compound	space group	functional	volume [Å³/atom]
ordered Hf0.25Ti0.25Zr0.5S2	I-42m	MACE-MPA-0 (machine-learned potential)	20.6